compound, symmetry, system, experimental value, functional, result
CsLu4F13, Cm, -, CsLu4F13 (phase not stated): density = 5.8 g/cm³, r2SCAN0, theoretical energy gap including spin-orbit interaction 9.51 eV; calculated density 6.00 g/cm³; ΔE vs. competing phases 62 meV per atom
GdY3V4O16, "C222, no. 21", -, -, HSE, theoretical energy gap including spin-orbit interaction 4.48 eV
ordered Cd0.125Zn0.875Se, "F-43m, no. 216", -, -, HSE, theoretical energy gap including spin-orbit interaction 2.01 eV; calculated density 5.23 g/cm³; ΔE vs. competing phases 11 meV per atom
PbF2, Fm-3m, "temperature: 300, carriers: electrons, doping: 19", band gap = 5.0 eV (cubic), r2SCAN's bands with HSE06's correction to the gap (with spin-orbit coupling), theoretical energy gap including spin-orbit interaction 5.32 eV